Calculated properties

formula; system; functional; remark; mean shift in Ga 2p core-electron binding energy (ΔCEBE) across 18 sites where the atom is gallium, measured from that element's average in the defect-free film [eV]; Ga 2p CLS (min. of 18 Ga sites, site BE minus average Ga BE in the defect-free film) [eV]; maximum ΔEB(Ga 2p) over 18 Ga-occupied sites, referenced to the mean for Ga in the defect-free film [eV]; ΔEB(Ga 2p) averaged over the 14 sites with a first coordination shell of 3 O and 1 H, measured from the mean Ga value in the film without defects [eV]
non-crystalline In–Ga–Zn oxide with [In]:[Ga]:[Zn] = 1:3:2; nearest metal to an H on metal at an O vacancy holding one H (charge +1); r2SCAN ΔSCF; "not checked against measurements; a learned potential made the glass; without the cell's charged background, about 0.2 eV higher per unit of positive charge; some sites include a lasting rearrangement of the glass"; 0.34; -0.02; 0.75; 0.34